DFT results

When hcp Rh (No. 194) (under an applied pressure of 12 GPa) is calculated with PBEsol, the theoretical bandgap is 0.00 eV. As measured, Rh (phase not stated) at ambient pressure has a band gap of 0 eV (a metal, no gap).